* SiHCl3 on (CH3)3CN-precovered (2.4 nm⁻²) Si-terminated tetragonal MoSi2(112), 1.65 nm² cell: rev-vdW-DF2 Cl-Si bond length within the adsorbate 2.05 Å, Si-H bond length within the adsorbate 1.48 Å